We ran rev-vdW-DF2 on the reaction Ir(CH2CHCH2)(CO)3* → Ir(CH2CCH2)(CO)3* + H* on Ir(111) precovered with 7.4 O per nm² (1.61 nm² cell) (remark: the barrier may be far too high, as the path may not begin at the reactant's lowest pose) and found that its transition-state C–H bond length for the bond being broken is 1.47 Å, its abs(ν_imag) at the TS, rigid slab is 562 cm^-1, its transition-state net Bader charge of the adsorbate is -0.14 e and its ΔZPE‡ (forward) is -0.16 eV.